Crystal & Symmetry & System & Theory & Remark & Result \\
\hline
SnGe & No. 156 & +1.5% biaxial strain in the (11-20) plane, other dimensions held & PBEsol & - & strain energy per atom 4.974 meV/atom; mean in-plane stress (negative in compression) 1.817 GPa \\
BaWF₆ & No. 225 & +2% uniaxial strain along [001], other dimensions held & PBEsol & - & strain energy per atom 3.045 meV/atom; uniaxial stress σ (positive in tension) 1.871 GPa \\
BaSrAl2Ga2O8 & P-3 & +0.5% biaxial strain in the (0001) plane & PBEsol & - & strain energy per atom 0.478 meV/atom; mean in-plane stress (negative in compression) 1.092 GPa \\
CsSrH₂F & No. 123 & +1% biaxial strain in the (001) plane & PBEsol & - & strain energy per atom 0.454 meV/atom; mean in-plane stress (negative in compression) 0.498 GPa \\
HfZrO₄ & No. 59 & +2.25% shear strain between [010] and [100] & r2SCAN & - & strain energy per atom 3.140 meV/atom; shear stress component 3.992 GPa \\
Ti₈Mo₂NiPt & No. 139 & +1.5% biaxial strain in the (100) plane, other dimensions held & PET-OMAD-S (machine-learned potential) & - & strain energy per atom 6.233 meV/atom; mean in-plane stress (negative in compression) 4.225 GPa \\
Ta₂O₅ & No. 59 & -0.8% biaxial strain in the (100) plane & PET-OMAD-S (machine-learned potential) & doubtful & strain energy per atom 2.642 meV/atom; mean in-plane stress (negative in compression) -3.890 GPa \\
Ba₂SeH₂ & No. 139 & +0.5% biaxial strain in the (100) plane & WC & - & strain energy per atom 0.237 meV/atom; mean in-plane stress (negative in compression) 0.422 GPa \\